## NaLiP$_{2}$O$_{6}$ (C2/c)
r²SCAN results
average Na Bader charge: 0.89 e
average Li Bader charge: 0.91 e
average P Bader charge: 3.87 e
average O Bader charge: -1.59 e

## Cs$_{2}$AsTe$_{3}$ (P2$_{1}$/c)
r2SCAN+rVV10 results
average Cs Bader charge: 0.77 e
average As Bader charge: -0.05 e
average Te Bader charge: -0.50 e

## La$_{6}$Au$_{2}$CN (P2$_{1}$/c)
r²SCAN results
average La Bader charge: 1.36 e
average Au Bader charge: -2.14 e
average C Bader charge: -2.03 e
average N Bader charge: -1.83 e

## KYb(BH$_{4}$)$_{4}$ (C2/c)
r²SCAN results
average K Bader charge: 0.89 e
average Yb Bader charge: 2.00 e
average B Bader charge: 1.76 e
average H Bader charge: -0.62 e